Calculated properties

[LAK with a full core hole on r2SCAN geometries] InGaZnO4 (amorphous, quench rate = 3 K/ps), O atom (neighbours Ga at 1.81 Å (which has 4 O), Ga at 1.85 Å (4 O), Zn at 1.95 Å (4 O)), sample 4, generated by quenching, no defect introduced, smeared by 1 eV, energy axis anchored to the peak position measured for ZnO (remark: such values missed their lab check; a learned potential made the glass): onset of the O K-edge absorption (where the cross-section reaches 0.25 Mb) = 532.51 eV, centroid of the O K-edge absorption (over 528 to 548 eV) = 538.92 eV, peak energy of the O K-edge absorption (1st of 3 peaks) = 534.3 eV, peak energy of the O K-edge absorption (2nd of 3 peaks) = 537.9 eV, peak energy of the O K-edge absorption (3rd of 3 peaks) = 542.1 eV
[r2SCAN with a full core hole] a-InGaZnO (In:Ga:Zn = 1:1:4), O atom (neighbours Ga at 1.82 Å (which has 4 O), Ga at 1.87 Å (4 O), Zn at 2.02 Å (5 O)), no defects, quench no. 2, restructured to lower energy, spectral broadening 1 eV, energy calibration based on the experimental peak position of ZnO (remark: such values missed their lab check; a learned potential made the glass): onset of the O K-edge absorption (where the cross-section reaches 0.25 Mb) = 532.18 eV, centroid of the O K-edge absorption (over 528 to 548 eV) = 538.84 eV, peak energy of the O K-edge absorption (1st of 3 peaks) = 535.1 eV, peak energy of the O K-edge absorption (2nd of 3 peaks) = 537.6 eV, peak energy of the O K-edge absorption (3rd of 3 peaks) = 544.0 eV